Computed values

TiS in P63/mmc by DFT-LDA => lattice parameter along the a axis 3.183 angstrom, c-axis lattice parameter 6.348 angstrom, volumetric mass density 4.765 g cm⁻³, average nearest-neighbour interatomic distance 2.428 angstrom, separation of the closest pair of atoms 2.428 angstrom; vs experimental value: a = 3.299, c = 6.38 Å (NiAs type, 298 K), density 4.57 g/cm³ (x-ray)
KNaVF6 in F-43m, cubic, Fe-for-vanadium substitution (Fe_V), site fraction 1/4 by DFT (PBEsol) => lattice parameter along the a axis 8.255 angstrom, average distance from the dopant site to its 6 nearest neighbors 1.942 angstrom, relative change in volume per atom 1.603 %
SnSSe in P3m1, trigonal, Sb-for-Sn substitution (Sb_Sn) (next to 6 Se), with 25% antimony by PBE+D3(BJ) => lattice parameter along the a axis 3.750 angstrom, c-axis lattice parameter 11.94 angstrom, average distance from the dopant site to its 6 nearest neighbors 2.756 angstrom, relative change in volume per atom 0.530 %
ZrN in P63/mmc, P substituting for N, 25% P by r2SCAN meta-GGA => lattice parameter along the a axis 3.277 angstrom, c-axis lattice parameter 5.825 angstrom, average distance from the dopant site to its 6 nearest neighbors 2.627 angstrom, relative change in volume per atom 12.24 %
TiWN2 in P-6m2, hexagonal, C-for-N substitution (C_N), with 5.56% carbon by DFT (PBEsol) => lattice parameter along the a axis 2.849 angstrom, c-axis lattice parameter 5.573 angstrom, average distance from the dopant site to its 6 nearest neighbors 2.156 angstrom, relative change in volume per atom 0.315 %
ordered Ba0.5Sr0.5Cl2 in P4/mmm, tetragonal, Cs-for-Ba substitution (Cs_Ba), with 12.5% cesium by DFT (PBEsol) => lattice parameter along the a axis 5.000 angstrom, c-axis lattice parameter 7.184 angstrom, average distance from the dopant site to its 8 nearest neighbors 3.306 angstrom, relative change in volume per atom 1.242 %
GaAl5P4Sb2 in P1, triclinic by r2SCAN meta-GGA => lattice parameter along the a axis 4.018 angstrom, cell length b 6.630 angstrom, c-axis lattice parameter 10.64 angstrom
cubic BaSnO3, In-for-Sn substitution (In_Sn), site fraction 1/8 by DFT (PBEsol) => lattice parameter along the a axis 4.151 angstrom, average distance from the dopant site to its 6 nearest neighbors 2.135 angstrom, relative change in volume per atom 1.203 %
CdSnTe3 in R3m, rhombohedral, Sb-for-Sn substitution (Sb_Sn), with 25% antimony by r2SCAN meta-GGA => lattice parameter along the a axis 4.352 angstrom, c-axis lattice parameter 28.01 angstrom, average distance from the dopant site to its 6 nearest neighbors 3.089 angstrom, relative change in volume per atom 0.070 %
ZrNbO4 in P-4m2, tetragonal, Y-for-Zr substitution (Y_Zr), site fraction 1/4 by r2SCAN meta-GGA => lattice parameter along the a axis 3.581 angstrom, c-axis lattice parameter 5.196 angstrom, average distance from the dopant site to its 4 nearest neighbors 2.243 angstrom, relative change in volume per atom 1.675 %
WSeTe in P-6m2, Bi substituting for Se, 1 in 8 by PBE+D3(BJ) => lattice parameter along the a axis 3.399 angstrom, c-axis lattice parameter 13.28 angstrom, average distance from the dopant site to its 3 nearest neighbors 2.841 angstrom, relative change in volume per atom 1.365 %
Hf3ZrSe5Te3 in Pm, P substituting for Se (site 2 of 5), 1 in 10 by PBE+D3(BJ) => lattice parameter along the a axis 6.534 angstrom, cell length b 3.775 angstrom, c-axis lattice parameter 12.52 angstrom, average distance from the dopant site to its 3 nearest neighbors 2.549 angstrom, relative change in volume per atom -1.220 %
Sn3Ge2Si in P3m1, trigonal, As-for-Sn substitution (As_Sn) (next to 3 Ge and 1 Sn), site fraction 1/12 by DFT (PBE) => lattice parameter along the a axis 4.351 angstrom, c-axis lattice parameter 10.60 angstrom, average distance from the dopant site to its 4 nearest neighbors 2.647 angstrom, relative change in volume per atom -0.672 %
LiAgF2 in R-3m, rhombohedral by DFT (PBEsol) => lattice parameter along the a axis 2.952 angstrom, c-axis lattice parameter 18.63 angstrom, volumetric mass density 5.412 g cm⁻³, average nearest-neighbour interatomic distance 2.017 angstrom, separation of the closest pair of atoms 2.007 angstrom
GdScSi2 in Amm2, orthorhombic by DFT (PBE) => lattice parameter along the a axis 3.772 angstrom, cell length b 4.172 angstrom, c-axis lattice parameter 10.34 angstrom, volumetric mass density 5.276 g cm⁻³, average nearest-neighbour interatomic distance 2.674 angstrom, separation of the closest pair of atoms 2.468 angstrom
β-H2CdO2, F-for-O substitution (F_O), biaxially strained by -1.6% in the ordered crystal's own (0001) plane, 1 out of 12 by PBE+D3(BJ) => lattice parameter along the a axis 3.497 angstrom, c-axis lattice parameter 4.760 angstrom, mean shortest interatomic distance from the doping site 1.591 angstrom, relative change in volume per atom 2.473 %
ordered Mg0.5Cd0.5S0.5Se0.5 in P3m1, trigonal by DFT (PBE) => lattice parameter along the a axis 4.227 angstrom, c-axis lattice parameter 6.832 angstrom, volumetric mass density 3.891 g cm⁻³, average nearest-neighbour interatomic distance 2.523 angstrom, mean separation ⟨d⟩ between selenium and its 4 closest neighbors 2.608 angstrom
HfNb3C4 in R-3m, rhombohedral, Mo-for-Nb substitution (Mo_Nb) (site 2 of 2), site fraction 1/12 by DFT (PBEsol) => lattice parameter along the a axis 3.167 angstrom, c-axis lattice parameter 31.00 angstrom, average distance from the dopant site to its 6 nearest neighbors 2.220 angstrom, relative change in volume per atom -0.495 %
Mg2Zn2SiGeS8 in C2/m, Al substituting for Zn, 1 in 4 by r2SCAN meta-GGA => lattice parameter along the a axis 12.54 angstrom, cell length b 7.238 angstrom, c-axis lattice parameter 7.210 angstrom, average distance from the dopant site to its 6 nearest neighbors 2.430 angstrom, relative change in volume per atom -0.219 %
Ge3C5 in P-43m, cubic, B-for-Ge substitution (B_Ge), site fraction 1/24 by DFT (PBE) => lattice parameter along the a axis 4.337 angstrom, average distance from the dopant site to its 4 nearest neighbors 1.745 angstrom, relative change in volume per atom -1.647 %
Bi2SbAsSeTe5 in Pm, monoclinic by PBE+D3(BJ) => lattice parameter along the a axis 7.328 angstrom, cell length b 4.228 angstrom, c-axis lattice parameter 10.16 angstrom, volumetric mass density 7.241 g cm⁻³, average nearest-neighbour interatomic distance 2.955 angstrom, angle β between the conventional lattice vectors a and c 104.1 deg
CuAu-ordered GaP0.5As0.5 by DFT (PBEsol) => lattice parameter along the a axis 3.922 angstrom, c-axis lattice parameter 5.548 angstrom
SnSi2O6 in C2, monoclinic, Sb-for-Sn substitution (Sb_Sn), site fraction 1/4 by DFT (PBEsol) => lattice parameter along the a axis 9.148 angstrom, cell length b 4.884 angstrom, c-axis lattice parameter 5.781 angstrom, average distance from the dopant site to its 4 nearest neighbors 1.985 angstrom, relative change in volume per atom 1.257 %
LiAgO in P-42m, tetragonal, Pd-for-Li substitution (Pd_Li), site fraction 1/8 by DFT (PBE) => lattice parameter along the a axis 4.518 angstrom, c-axis lattice parameter 8.976 angstrom, average distance from the dopant site to its 2 nearest neighbors 2.038 angstrom, relative change in volume per atom 1.760 %
Al2CS in P3m1, Ga substituting for Al (4-fold site), 1 in 18 by DFT (PBEsol) => lattice parameter along the a axis 3.439 angstrom, c-axis lattice parameter 6.033 angstrom, relative change in volume per atom 0.221 %
ordered Sn0.5Ge0.5S2 in I-4, tetragonal, In-for-Ge substitution (In_Ge), site fraction 1/5 by DFT (PBEsol) => lattice parameter along the a axis 5.571 angstrom, c-axis lattice parameter 9.751 angstrom, average distance from the dopant site to its 4 nearest neighbors 2.463 angstrom, relative change in volume per atom -0.820 %
ordered Ge0.1Si0.9 in Cm, monoclinic, P-for-Si substitution (P_Si) (site 3 of 9), site fraction 1/27 by r2SCAN meta-GGA => lattice parameter along the a axis 6.701 angstrom, cell length b 3.853 angstrom, c-axis lattice parameter 15.81 angstrom, average distance from the dopant site to its 4 nearest neighbors 2.371 angstrom, relative change in volume per atom -0.659 %
HfWN2 in P-6, hexagonal by r2SCAN meta-GGA => lattice parameter along the a axis 5.231 angstrom, c-axis lattice parameter 5.827 angstrom, volumetric mass density 14.08 g cm⁻³, average nearest-neighbour interatomic distance 2.091 angstrom, mean separation ⟨d⟩ between hafnium and its 3 closest neighbors 2.166 angstrom
BCT-ZnO, Cu-for-Zn substitution (Cu_Zn), with 25% copper by DFT (PBEsol) => lattice parameter along the a axis 5.565 angstrom, c-axis lattice parameter 3.169 angstrom, average distance from the dopant site to its 4 nearest neighbors 1.980 angstrom, relative change in volume per atom -0.608 %
ordered Mg0.25Cd0.25Zn0.5O in Pm, monoclinic, Cu-for-Zn substitution (Cu_Zn) (site 1 of 2), with 25% copper by DFT (PBE) => lattice parameter along the a axis 5.415 angstrom, cell length b 3.355 angstrom, c-axis lattice parameter 5.888 angstrom, average distance from the dopant site to its 4 nearest neighbors 2.042 angstrom, relative change in volume per atom -0.347 %
MgCdZnO3 in P1, Cl substituting for O (next to 1 Cd and 3 Mg), 1 in 12 by DFT (PBEsol) => lattice parameter along the a axis 3.416 angstrom, cell length b 5.488 angstrom, c-axis lattice parameter 9.145 angstrom, average distance from the dopant site to its 4 nearest neighbors 2.500 angstrom, relative change in volume per atom 5.993 %
ordered IrPdGe0.5Si0.5 in P3m1, trigonal by DFT (PBE) => lattice parameter along the a axis 4.120 angstrom, c-axis lattice parameter 6.202 angstrom, volumetric mass density 12.72 g cm⁻³, average nearest-neighbour interatomic distance 2.486 angstrom, separation of the closest pair of atoms 2.447 angstrom